Crystal & Case & Functional & Remark & Energy of the transition state less that on the clean surface, both relative to the gas [eV] \\
\hline
reaction Ir(hfac)(CO)2* → Ir(CO)2* + hfac* on Ir(111) precovered with 5.0 O per nm² & 1.61 nm² cell, hfac: hexafluoroacetylacetonate & rev-vdW-DF2 & this method missed its lab check on clean surfaces' barriers; the barrier may be far too high, as the path may not begin at the reactant's lowest pose; DFT didn't follow the whole path; the clean surface's value is doubtful & 1.04 \\
reaction chd* → cyclo[CH2CHCHCHCHCH]* + H* on Ru(0001) precovered with 1.3 dmbd per nm² & 1.59 nm² cell, chd: 1,3-cyclohexadiene, dmbd: 2,3-dimethylbutadiene & optB88-vdW//rev-vdW-DF2 & the same calculation in rev-vdW-DF2 missed its lab check on clean surfaces' barriers; the clean surface's cell may differ in width & 0.28 \\